Computed values

Compound  Symmetry  System  Functional  Computed band gap [eV]
ZnN4H8Br2  C2/m  -1% biaxial strain in the (001) plane  LDA  4.30
Mo1 Se1 Te1  R3m  -  GW (G₀W₀@PBE)  0.85